DFT results

compound; symmetry; case; theory; remark; result
the reaction Al(CH3)Cl2* → Al(CH3)Cl* + Cl* on Al/Sc-terminated Al3Sc(111); -; -; rev-vdW-DF2; -; "aluminum-chlorine distance in the activated complex (bond being broken) 2.98 Å; modulus of the imaginary harmonic frequency of the transition structure on a rigid slab 11 cm⁻¹; net QTAIM charge on the adsorbate in the transition state -1.10 e; ZPE difference between transition state and initial state -0.01 eV"
FeSi-type RuSi; P213; interstitial O; DD-RSH-CAM; -; distance between O and its nearest neighbor Si in the 0 charge state 1.71 Å
hydroxylated α-quartz SiO2(0001) (9.7 geminal OH/nm²); -; "N atom (in C12H31N4W; bonded to C and W; N-C 1.45 Å, N-W 1.76 Å) of reacted W(NtBu)2(NMe2)2 (turned into C12H31N4W (with H from the slab, on O)), coverage 0.70 per nm²"; r²SCAN+rVV10; other products may be lower; z − z(top heavy atom of the adsorbate-free surface) 2.8 Å
gas-phase dissociative ionization e⁻ + Rh(C5Me5)(CO)2 → Rh(C5Me5)(CO) + CO⁺ + 2 e⁻; -; -; ωB97M-V//ωB97X-D3(BJ); "not checked against measurements; a ground state's spin is unsure"; 0 K thermochemical limit for the reaction 16.34 eV
transition structure for the gas-phase conversion of MoO2Br2 and SiF(OSiH3)3 into MoO2BrF and SiBr(OSiH3)3; -; "singlet path; second reactant: a molecular model of a fluoride; surface modeled: silica"; ωB97X-D3(BJ); -; "forming Si–Br bond length 2.46 Å; Mayer bond order (MBO) of the Si–Br bond being formed 0.60"
N_O in amorphous In-Ga-Zn-O (In:Ga:Zn = 1:3:2); -; Fermi level at the conduction band minimum, against ½N2 and ½O2; r2SCAN; "a learned potential made the glass; not checked against measurements, and a related check on crystals missed"; "standard deviation of the formation energy over sites, charge state +1 0.32 eV; standard deviation of the formation energy over sites, charge state -1 0.26 eV"
the first transition state in the aqueous cleavage of the Si-C bond of Si(OH)3-C≡CH (a cluster model of a low-k film, as made or after a plasma) by F⁻; -; "3 further explicit waters, etchant at 1 mol/L, associative path; at this point: Si-F forms"; B3LYP-D4/C-PCM; -; "d(Si–C) for the bond to the leaving group 1.868 Å; imaginary frequency (absolute value) 162 cm⁻¹; forming Si–F bond distance 2.196 Å; forming bond–leaving group bond angle 177 degrees"
Si0.5Ge0.5(100)-(2×1):H surface (initially one H per dimer atom) with HCl added at a coverage of 0.8 nm⁻²; -; recoil ejection of Cl from the surface, kick along the outward normal to the Cl atom, which has 1 Cl-Si bond to the surface and is outermost, 1.22 nm² cell at 0 K, one trajectory after a recoil of 4.99 eV; r²SCAN molecular dynamics; -; "m(Cl) within the atomic spheres at t = 10.19 fs 0.00 Bohr magnetons; m(Cl) within the atomic spheres at t = 22.48 fs 0.00 Bohr magnetons; m(Cl) within the atomic spheres at t = 35.68 fs 0.00 Bohr magnetons; m(Cl) within the atomic spheres at t = 53.28 fs 0.30 Bohr magnetons; m(Cl) within the atomic spheres at t = 77.48 fs 0.43 Bohr magnetons"
SrNiSn3; I4mm; r2SCAN structure; r²SCAN with spin–orbit coupling; -; "product of bulk resistivity and electron mean free path for current along a, with constant mean free path 19.6 ×10⁻¹⁶ Ω m²; product of bulk resistivity and electron mean free path for current along c, with constant mean free path 23.6 ×10⁻¹⁶ Ω m²; resistivity × mean free path (constant MFP, based on direction-averaged conductivity) 20.8 ×10⁻¹⁶ Ω m²"
the reaction Ru(EtCp)(dmpd)* → Ru(cyclo[C(CHCH3)CHCHCHCH])(dmpd)* + H* on Ru(0001) precovered with 5.0 H per nm²; -; 1.59 nm² cell, dmpd: 2,4-dimethylpentadienyl; rev-vdW-DF2; the search may have missed a lower arrangement of the layer; "carbon-hydrogen distance in the activated complex (bond being broken) 1.45 Å; modulus of the imaginary harmonic frequency of the transition structure on a rigid slab 861 cm⁻¹; net QTAIM charge on the adsorbate in the transition state -0.06 e; ZPE difference between transition state and initial state -0.15 eV"
zinc-blende AlAs; -; point defect Ge(Al), charge +1, atom: Al with 4 As at 2.45 to 2.49 Å, 4.0 Å from the defect; HSE06 ΔSCF on r²SCAN geometries; such values missed their lab check, which had only other elements; change in aluminum 2p binding energy from its perfect-crystal value 0.33 eV
fluorite-type NiSi2(111)/Cl (8 nm⁻²)/NiSi2(111) junction with both leads Si-terminated; -; listed from the bottom up, close-packed rows parallel, the two leads aligned; RPBE; "the same calculation in r2SCAN missed its lab check; an idealized interface; a small or negative work is unsure"; work of separation W_sep at the weakest plane -0.06 J/m²
single boron atom substituted into the tungsten lattice 4.4 Å beneath the (110) face; -; B relaxes off the site; r²SCAN+rVV10 on rescaled rev-vdW-DF2 geometries; the same calculation in rev-vdW-DF2 missed its lab check on pure metals; ΔE_sub (B from BH3(g) − 3/2 H2(g), W to W(s)) 1.85 eV
BaNi2Al9 intermetallic; P6/mmm, hexagonal; r2SCAN structure; HSE06; -; "product of bulk resistivity and electron mean free path for current along a, with constant mean free path 21.4 ×10⁻¹⁶ Ω m²; product of bulk resistivity and electron mean free path for current along c, with constant mean free path 16.8 ×10⁻¹⁶ Ω m²; resistivity × mean free path (constant MFP, based on direction-averaged conductivity) 19.6 ×10⁻¹⁶ Ω m²"
CCHCHCHCCHCHC adsorbed on Rh(111) precovered with 4.0 N per nm²; -; 1.01 nm² cell; RPBE//rev-vdW-DF2; "the same calculation in rev-vdW-DF2 missed its lab check on clean surfaces; the layer rearranges into a higher form than its reference, and a lower one may exist"; "energy of formation from CH4(g) and H2(g) 11.44 eV; change in adsorption energy relative to the clean surface (positive = weaker binding) 1.01 eV"
non-crystalline TiO2 with 4.1 surface OH groups per square nanometer; -; "reaction [C4H12NSi]* + Ru(tmm)(CO)3 → [C4H12NSi]Ru(tmm)(CO)2* + CO (Ru(tmm)(CO)3 = tricarbonyl(trimethylenemethane)ruthenium) at a full inhibitor layer of bis(dimethylamino)dimethylsilane (bound by SiMe2(NMe2)2 + H* → SiC4H12N* + C2H7N; 2.0 per nm²), less one molecule per cell,, 1.46 nm² cell, gas at 10 Pa"; transition-state theory on ωB97M-V//r²SCAN+rVV10; "not checked against measurements; an unconfirmed saddle; one patch of a glass that a learned potential made; with estimated vibrations"; "log10(net TOF / s⁻¹) at 150 °C, without competing reactions -16.0; log10(net TOF / s⁻¹) at 250 °C, without competing reactions -13.1; log10(net TOF / s⁻¹) at 350 °C, without competing reactions -11.1"
Ta; Im-3m; in shear on (112) along [11-1], other stresses relaxed; PBEsol; "the same calculation in r2SCAN missed its lab check; the functionals may not fail in the same way"; ideal shear strength (ISS) taken as the first peak in true stress 14.8 GPa
Sn–I pair (neutral atoms, isolated); -; lowest electronic state found, relative to the separate atoms; scalar-relativistic ωB97M-V; not checked against measurements; "E_int at R = 1.4 Å 59.33 eV; E_int at R = 1.5 Å 40.21 eV; E_int at R = 1.6 Å 26.98 eV; E_int at R = 1.8 Å 11.10 eV; E_int at R = 2 Å 3.182 eV; E_int at R = 2.2 Å -0.626 eV"
gaseous TiCl3(OEt); -; name: trichloro(ethoxo)titanium; PBE0-D3(BJ)//ωB97X-D3(BJ); "not checked against measurements; the ion is at best metastable"; adiabatic IE 10.17 eV
2H-WSe2; -; v(Se)–P(Se) complex, 2H polytype, at the measured lattice, charge -1, atom: P with 3 W at 2.42 to 2.46 Å, part of the defect; r²SCAN ΔSCF; such values missed their lab check, which had only other elements; "P 2p core-level shift with respect to P_Se in the -1 charge state 0.04 eV; initial-state term of ΔE_B(P 2p) (reference: P on the Se site, defect charge -1) 0.08 eV; core-hole screening contribution to the P 2p binding-energy shift with respect to substitutional P_Se with charge -1 -0.04 eV"
O-covered TiN(111) (1 ML O in the sites the next N layer would occupy), 1/3 of the O carrying H; -; reaction O-H* + Ta(NMe2)5 → O-Ta(NMe2)4* + HNMe2 (Ta(NMe2)5 = pentakis(dimethylamido)tantalum), 0.93 nm² cell; r²SCAN+rVV10; "not checked against measurements; crowded by its periodic images"; E(separated products) − E(separated reactants) -0.93 eV
3C-SiC; -; point defect Cd(C), charge +4, no free-carrier scattering, 1e20 defects/cm³; PBEsol (partly with r²SCAN force constants) + T-matrix and Boltzmann transport; "the same calculation in r2SCAN missed its lab check on dopants that give free carriers; from a small supercell, whose images affect the defect strongly"; "mean rate of pure mass-difference scattering of phonons by defects at 2 THz 1.3 ns⁻¹; mean rate of pure mass-difference scattering of phonons by defects at 3 THz 11 ns⁻¹; mean rate of pure mass-difference scattering of phonons by defects at 4 THz 89 ns⁻¹; mean rate of pure mass-difference scattering of phonons by defects at 6 THz 240 ns⁻¹; mean rate of pure mass-difference scattering of phonons by defects at 8 THz 77 ns⁻¹; mean rate of pure mass-difference scattering of phonons by defects at 12 THz 85 ns⁻¹"
a 2-atom Rh cluster on chlorinated monoclinic HfO2(-111), with 2.3 terminal Cl and 6.9 bridging Cl per nm²; -; lowest form found, including any reaction with the surface; HSE06+D3(BJ)//r²SCAN+rVV10; "the same calculation in r2SCAN+rVV10 missed its lab check; may include a change of the surface itself; an atom lies within the surface; it reacts with the surface, and a lower structure may well be missing"; energy gain per atom on clustering of isolated adatoms (positive if clustering is favourable) 0.31 eV
NiSi; Pnma; interstitial N, under 1 bar each of NH3 and H2, if no compound forms; RPBE on rescaled r²SCAN geometries; not checked against measurements; "base-10 logarithm of the solid solubility of nitrogen at 100 °C in atoms per matrix atom -36.3; base-10 logarithm of the solid solubility of nitrogen at 400 °C in atoms per matrix atom -19.8; base-10 logarithm of the solid solubility of nitrogen at 800 °C in atoms per matrix atom -11.9"